At the TASK level, a gallium dangling bond back-bonded to three N atoms with an O atom added, near the interface of SiO₂ on the polar faces of Al₀.₂₅Ga₀.₇₅N (within Al₀.₂₅Ga₀.₇₅N at 0.6 Å from interface 1, formed by SiO₂ and the metal-polar (0001) surface of Al₀.₂₅Ga₀.₇₅N) (remark: one site in one model; shallow levels aren't counted; a lower structure may be missing; the passivant also bonds to other atoms; the passivant doesn't stay bonded at the defect; the defect moves or rebonds away from this site) shows a stable charge state q at EF = EV (Al₀.₂₅Ga₀.₇₅N) of 1 e and a stable charge state at the CBM of Al₀.₂₅Ga₀.₇₅N of -1 e.